First-principles data

The silicon–strontium complex (Si_Hf–Sr_Hf) in ordered Hf0.5Zr0.5O2 (space group Pc) (alloy with ordered site occupancy) was studied in HSE06 (remark: the host may rearrange around Si_Hf–Sr_Hf(0)), where its metastable (0/-) thermodynamic transition level above the valence band edge equals 1.94 eV and its metastable (0/-) thermodynamic transition level below the conduction band edge equals 3.64 eV. Within HSE06, the sulfur–hydrogen complex (S_O–H_i) in monoclinic hafnia (remark: S_O–H_i(+5) may not be converged; a level of S_O–H_i may be missing) is found to have a metastable (6+/5+) thermodynamic transition level above the valence band edge of 0.22 eV, a metastable (6+/5+) thermodynamic transition level below the conduction band edge of 5.46 eV, a metastable (5+/4+) thermodynamic transition level above the valence band edge of 1.92 eV and a metastable (5+/4+) thermodynamic transition level below the conduction band edge of 3.77 eV. The hafnium–silicon complex (Hf_La–Si_La) in A-lanthana was studied in r2SCAN (remark: the host may rearrange around Hf_La–Si_La(+4)), where its metastable (4+/3+) thermodynamic transition level above the valence band edge equals -0.03 eV. Within HSE06, C on O's site next to interstitial Li in alpha-quartz SiO2 (space group P3221) (remark: C_O–Li_i(+1) is lower with its parts further apart) is found to have a metastable (2+/+) thermodynamic transition level above the valence band edge of 0.97 eV and a metastable (2+/+) thermodynamic transition level below the conduction band edge of 6.81 eV.